First-principles data

* TiN(001)/m-HfO$_2$(010)/TiN(001) (+3.7 O/nm²), interstitial O (2.0 Å into the monoclinic HfO2(010) from the electrode's outer plane; nearest its centre are O at 0.0 Å, Hf at 2.0 Å and Ti at 2.1 Å) in a stack: PBEsol on r2SCAN geometries (remark: atoms' shifts narrowly missed their lab check; one small model of the interface; includes a wider rearrangement of the stack) initial-state O 1s binding-energy shift caused by the defect (one atom 3.5 Å from the defect's centre) -0.14 eV, initial-state Ti 2p binding-energy shift caused by the defect (one atom 3.6 Å from the defect's centre, the lower in value of 2 sorts there) -0.04 eV, initial-state Ti 2p binding-energy shift caused by the defect (one atom 3.6 Å from the defect's centre, the higher in value of 2 sorts there) 0.02 eV, initial-state N 1s binding-energy shift caused by the defect (one atom 3.6 Å from the defect's centre) -0.24 eV
* Pt(111) with a quarter monolayer of O: RPBE (remark: the added element's arrangement is assumed) work function 5.6 eV
* Cl* on clean TiC(100), surface coverage 0.82 /nm²: r2SCAN+rVV10 deformation energy of the surface 0.49 eV, interaction energy of the deformed adsorbate and surface -3.22 eV, nonlocal dispersion term of the adsorption energy -0.12 eV, zero-point energy change on adsorption 0.03 eV, highest harmonic wavenumber of the adsorbate 343 cm-1
* gaseous SiMeI2⁺, singlet, cation of: diiodo(methyl)silicon: ωB97X-D3(BJ) Si-C distance 1.828 Å, Si-I distance (center to ligand) 2.316 Å, smallest C-Si-I angle 120 degrees, largest C-Si-I angle 121 degrees, I-Si-I angle 119 degrees
* isolated system of one neutral lithium atom and one neutral fluorine atom, lowest-lying state found, measured from the free-atom dissociation limit: scalar-relativistic CCSD(T) (remark: not checked against measurements) interaction energy (0.9 Å apart) 8.457 eV, interaction energy (1 Å apart) 2.185 eV, interaction energy (1.1 Å apart) -1.582 eV, interaction energy (1.2 Å apart) -3.775 eV
* bare TiSi$_2$(001) in the C54 phase, reaction Hf(NMe2)4 → C8H23HfN4* + H* (by C-H scission; Hf(NMe2)4 = tetrakis(dimethylamido)hafnium) at a full inhibitor layer of 3-hexyne (bound by hexyne → C6H9* + H*; 2.6 per nm²), simulation cell cross-section 1.57 nm²: r2SCAN+rVV10 (remark: the slab has a lower form) Bader charge of the reacting Ti atom at the transition state 1.38 e, Bader charge of the reacting Si atom at the transition state -0.05 e, Bader charge of the reacting C atom at the transition state 0.58 e, Bader charge of the reacting H atom at the transition state -0.41 e
* TiN(100) (clean surface), Cl atom (bonded to Al, and to Ti of the surface) of intact adsorbed AlMe2Cl, at a coverage of 0.86/nm²: r2SCAN ΔSCF on r2SCAN+rVV10 geometries (remark: not checked against measurements) initial-state part of the Cl 2p3/2 shift (relative to Cl bonded to Al in gaseous AlMe2Cl, after adding the adsorbate-free surface's work function) -0.43 eV
* gaseous Mo(NtBu)Cl⁻, triplet, anion of: (tert-butylimido)chloromolybdenum: ωB97X-D3(BJ) Mo-N distance 1.731 Å, Mo-Cl distance 2.394 Å, Cl-Mo-N angle 176 degrees
* As dangling bond (backed by one As, one Ga and one In) with added F near the interface of Al2O3 on As-terminated In0.5Ga0.5As(001), within In$_{0.5}$Ga$_{0.5}$As at 1.3 Å from interface 2, formed by Al$_2$O$_3$ and the lower In$_{0.5}$Ga$_{0.5}$As(001) surface terminated by arsenic: HSE06 (remark: one site in one model; the site was built around H, so may be tight; a lower structure may be missing; the passivant doesn't stay bonded at the defect; the defect moves or rebonds away from this site; not checked against measurements) binding energy (positive if bound) relative to a free F atom (charge -1 before and after) 4.00 eV, binding energy (positive if bound) relative to a free F atom (Fermi level at the VBM of In0.5Ga0.5As) 4.00 eV, binding energy (positive if bound) relative to a free F atom (Fermi level at mid-gap of In0.5Ga0.5As) 4.00 eV, binding energy (positive if bound) relative to a free F atom (Fermi level at the CBM of In0.5Ga0.5As) 4.25 eV
* am-Ga$_2$O$_3$, Ga atom (neighbours O at 1.82, 1.92, 1.94 and 1.95 Å; H at 1.77 Å; nearest metal Ga at 3.10 Å; 1.77 Å from the defect) at interstitial H (charge 0; as H on metal; nearest metals Ga at 1.8 Å, Ga at 2.3 Å, Ga at 2.7 Å, Ga at 3.0 Å and Ga at 3.0 Å): HSE06 on r2SCAN geometries (remark: a learned potential made the glass; this form is never the stable one in HSE06) net s spin on the atom (in its PAW sphere) -0.005 electrons, net p spin on the atom (in its PAW sphere) 0.004 electrons, net d spin on the atom (in its PAW sphere) 0.020 electrons
* hydroxylated monoclinic ZrO$_2$(-111) facet bearing 4.5 bridging OH groups per square nanometer, MoO2Cl2 adsorbed on a full inhibitor layer of acetylacetone (enol) (bound by Hacac + OH* → C5H7O2* + H2O; 3.0 per nm²), less one molecule per cell,, 10 Pa gas pressure, 1.33 nm² cell: transition-state theory on rev-vdW-DF2//r2SCAN+rVV10 (remark: not checked against measurements; the reference layer relaxed to a lower form; with estimated vibrations) log10 of the equilibrium fractional coverage by the intact molecule, ignoring reactions (400 °C) -7.0
* B-Ta$_2$O$_5$, $\mathrm{Se_{O}}$, site 8f (2 × Ta, mean bond length 1.92 Å): r2SCAN with HSE06 band edges zero phonon line (hole capture at charge 0) 2.64 eV, relaxation energy (hole capture at charge 0) 0.98 eV, mean phonon energy (hole capture at charge 0) 51 meV, lower bound on the Huang Rhys factor (hole capture at charge 0) 19.4, classical barrier to nonradiative capture (hole capture at charge 0) 0.69 eV, emission width at 300 K (hole capture at charge 0) 0.61 eV
* amorphous In-Ga-Zn oxide (In:Ga:Zn = 1:3:2), O atom (neighbours Ga at 1.92 Å (which has 4 O), Ga at 1.97 Å (4 O), In at 2.18 Å (5 O); 2.51 Å from the defect) at an O vacancy (charge +2; the missing O was bonded to 1 In and 2 Ga; nearest metals Ga at 2.3 Å, In at 2.3 Å, Ga at 2.8 Å, Ga at 3.2 Å and Ga at 3.2 Å): r²SCAN (remark: not checked against measurements; a learned potential made the glass; without the cell's charged background, about 0.2 eV higher per unit of positive charge; with the core hole its sign may differ) initial-state O 1s binding-energy shift (relative to its element's mean in the defect-free film) 0.77 eV, initial-state O 1s binding-energy shift (relative to the same atom without the defect) 0.63 eV
* one magnesium atom on a suspended hexagonal BN single layer containing a double vacancy: rev-vdW-DF2 on r2SCAN+rVV10 geometries (remark: not checked against measurements; leaving the opening costs more) barrier to pass through the sheet from where it lands 0.25 eV
* the gas-phase reaction Ir(iPr-amd)(C2H4)2 + NH3 → Ir(NH2)(C2H4)2 + HiPr-amd, iPr-amd: N,N'-diisopropylacetamidinato: transition-state theory on PBE0-D3(BJ) (remark: not checked against measurements; the saddle lies below the separated products; the barrier from the reactants' complex may be much higher) log10 of the rate per molecule in s⁻¹ under 100 Pa of the co-reactant (200 °C) -4.5, log10 of the rate per molecule in s⁻¹ under 100 Pa of the co-reactant (300 °C) -2.0, log10 of the rate per molecule in s⁻¹ under 100 Pa of the co-reactant (400 °C) -0.2
* gas-phase dissociative electron attachment e⁻ + BMe2(NHtBu) → BMe(NHtBu)⁻ + CH3: PBE0-D3(BJ)//ωB97X-D3(BJ) (remark: not checked against measurements) thermochemical threshold energy at 0 K 4.23 eV
* m-phase ZrO$_2$ (P21/c) containing gadolinium at 3.12% and niobium at 3.12% of all cations, relaxed lattice parameters and positions (zero stress), one Zr$_{30}$GdNbO$_{64}$ SQS, no configurational averaging: r2SCAN+rVV10 mean Bader charge of Gd 2.19 e, mean Bader charge of Zr 2.68 e, mean Bader charge of Nb 2.87 e, mean Bader charge of O -1.34 e
* the reaction MoBr4* → MoBr3* + Br* on Mo(110) precovered with 5.3 Br per nm², 1.12 nm² cell: harmonic transition-state theory on optB88-vdW//rev-vdW-DF2 (remark: the same calculation in rev-vdW-DF2 missed its lab check on clean surfaces' barriers; the barrier may be too high, as the path starts above the reactants' lowest state; no saddle, and the path may rise further) log10 of the reaction probability per collision from the gas (300 °C, if the layer doesn't block it) 0.0
* surface reaction SiHCl(a) → SiCl(a) + H(a) on the Si termination of TiSi(210) (unit cell axes b < c < a): harmonic transition-state theory on rev-vdW-DF2 (remark: this method missed its lab check on barriers) log10 of the forward rate constant in s⁻¹ (200 °C) 6.8, log10 of the forward rate constant in s⁻¹ (300 °C) 8.0, log10 of the forward rate constant in s⁻¹ (400 °C) 8.8, log10 of the backward rate constant in s⁻¹ (300 °C, per site at unit coverages) 9.4
* SiO2 on the polar faces of 4H-SiC, O atom (bonded to 2 Si at 1.62 to 1.63 Å with an angle of 145°; 3.5 Å from the defect's centre; 3.8 Å into the amorphous SiO2 from the interface at the Si face (0001) of 4H-SiC) at a Si dangling bond (backed by three O) (charge -1; 4.7 Å into the amorphous SiO2 from the interface at the Si face (0001) of 4H-SiC) in a stack: r2SCAN ΔSCF on HSE06 geometries (remark: atoms' shifts narrowly missed their lab check; one small model of the interface) core-level O 1s binding-energy shift (relative to the same atom without the defect) -0.95 eV
* amorphous AlF3, ligand transfer F* + AlCl(CH3)2 → CH3* + AlFCl(CH3), which hands CH3 to a top Al atom (originally bonded to 5 F), 1.39 nm² cell: transition-state theory on rev-vdW-DF2//r2SCAN+rVV10 (remark: r2SCAN+rVV10 missed its lab check on barriers; a higher saddle may lie on the way; one site of one small amorphous model; the barrier may be largely the molecule's release from another site; the products lie above the transition state) log10 of the rate constant of crossing the barrier in s⁻¹ (from the adsorbed state, 150 °C) -2.0, log10 of the rate constant of crossing the barrier in s⁻¹ (from the adsorbed state, 250 °C) 0.8, log10 of the rate constant of crossing the barrier in s⁻¹ (from the adsorbed state, 350 °C) 2.7
* a-SiO$_2$ (4.1 OH/nm²), bis(cyclopentadienyl)ruthenium adsorbed on a full inhibitor layer of acetic acid (bound by AcOH + OH* → C2H3O2* + H2O; 3.4 per nm²), simulation cell cross-section 1.45 nm²: optB88-vdW//r2SCAN+rVV10 (remark: not checked against measurements; one patch of a glass that a learned potential made; the slab has a lower form) molecular adsorption energy (negative if bound) -0.86 eV
* 4H-SiC, $\mathrm{O_{C}}$, Wyckoff 2b site, 4-fold coordinated by Si, mean neighbour distance 1.88 Å: r2SCAN with HSE06 band edges (remark: such peaks were too low in GaN) emission peak if radiative (hole capture at charge +1) 1.64 eV
* cation–anion codoped Pca2₁ ZrO$_2$ (Sc on 3.12% of cation sites, F on 1.56% of anion sites), cell relaxed to zero stress, single Zr$_{31}$ScO$_{63}$F SQS, all units switched together through Pbcm, oxygen penetrating the cation planes: r2SCAN+rVV10 mean travel of the anions relative to the cations 0.697 Å, effective charge of an anion over its travel -1.99 e